{"compound": "Hf3Ag", "space_group": "Pm-3n, cubic", "method": "DFT (r2SCAN)", "EFG Vzz (Hf) [×10²¹ V/m²]": 24.3, "EFG asymmetry parameter η at the Hf site": 0.00, "absolute value of eQV_zz/h at the hafnium nucleus [MHz]": 1982, "highest pure quadrupole resonance frequency of hafnium [MHz]": 425, "EFG Vzz (Ag) [×10²¹ V/m²]": 0.00}